DFT results

With HSE, we obtain for a vacant O site paired with a Sr substitutional on La in hexagonal La₂O₃ in P-3m1 (charge 0, spin 1/2, on the O site with 6 La at a mean 2.73 Å, about Cs symmetry, nucleus: Sr with 6 O at 2.38 to 2.87 Å, part of the defect, 5.65 Å from the atom with the most spin) a CQ(⁸⁷Sr) of 52.2 MHz, a nuclear quadrupole coupling asymmetry η of 0.05, a spin-up minus spin-down electron count in the atom's Voronoi cell of 0.109 electrons, a s contribution to the site's PAW-sphere spin magnetisation of 0.010 electrons, a p-projected spin magnetization within the atom's PAW sphere of 0.005 electrons and an integrated d spin density inside the atomic PAW sphere of 0.013 electrons.

Calculations on Ru on Ti's site in tetragonal SrTiO3 in I4/mcm (charge 0, spin 1, about C1 symmetry, nucleus: Sr with 12 O at 2.65 to 2.87 Å, 3.39 Å from the atom with the most spin) with r²SCAN on HSE06 geometries (remark: some of the distortion may be the host's own; the sign means little, as η is near 1) yield a CQ(⁸⁷Sr) of 2.84 MHz.